| formula | case | functional | remark | result |
|---|---|---|---|---|
| Sb at the bcc Mo Σ5 (210)[001] symmetric tilt GB | solute coverage of one atom per 0.89 nm² | DFT-r2SCAN | not checked against measurements | E_seg^FS (substitutional site in bulk Mo → most stable site on either fracture surface, negative = bound) -3.64 eV |
| HfO₂:Gd (Pca2₁, 6.25% cation-site substitution, 1.56% of O sites vacant for charge balance) | (111)-oriented film at 0% epitaxial strain, biaxial, one Hf₃₀Gd₂O₆₃ special quasirandom structure, uniform switching in which polar layers become spacers and vice versa | HSE06 on r²SCAN+rVV10 geometries | 4f levels left out | calculated band-gap energy (at the transition state) 5.3 eV |
| clean (111) surface of copper | C atom (bonded to N and 3 C; one of 2 alike) of intact adsorbed SiH2(NHtBu)2, coverage 0.67 × 10¹⁴ cm⁻² | r²SCAN+rVV10 | - | C–N bond length 1.48 Å; C–C bond length 1.53 Å; z coordinate relative to the highest non-hydrogen atom of the slab without adsorbate 4.1 Å |
| reaction Co(iPr-amd)2* → Co(CH3CH(CH2)NC(CH3)NCH(CH3)CH3)(iPr-amd)* + H* on Co/Si-terminated CoSi(100) precovered with 14.1 Si per nm² | 1.56 nm² cell, iPr-amd: N,N'-diisopropylacetamidinate | harmonic transition-state theory on r²SCAN+rVV10//rev-vdW-DF2 | the same calculation in rev-vdW-DF2 missed its lab check on clean surfaces' barriers; the surface itself rearranges; DFT didn't follow the whole path; the slab's lower magnetic state isn't used; may be too fast, as any rise to the separated fragments isn't counted; may be bound too weakly, as this method favours another spin | 200 °C forward rate constant, log10(k/s⁻¹) -9.6; 300 °C forward rate constant, log10(k/s⁻¹) -5.7; 400 °C forward rate constant, log10(k/s⁻¹) -2.9; log10 of the reactive uptake coefficient per gas-surface collision at T = 300 °C -11.9 |